First-principles data

crystal  case  method  remark  result
Si(111) surface with each topmost Si atom bonded to one H atom  etch step (*Si)3Si(OCH3) + HF(g) → (*Si)2SiF(OCH3) + *SiH (HF breaking the Si-Si back bond), 1.15 nm² supercell  rev-vdW-DF2//r2SCAN+rVV10  r2SCAN+rVV10 missed its lab check on barriers  ΔE‡ relative to the adsorbed reactants 1.85 eV; ΔE‡ measured from the separated reactants 1.41 eV; E_a (reverse) 1.86 eV
amorphous GeS₂ network  reaction S-S + H2O → S-OH + H-S of one molecule with one S-S bond, via the lowest-energy TS located among the bonds studied  r2SCAN+rVV10  barely checked against measurements; a learned potential made the glass; probably about 0.2 eV too low, to judge by coupled cluster on molecules  activation energy relative to the molecule's lowest-energy state next to the bond 2.11 eV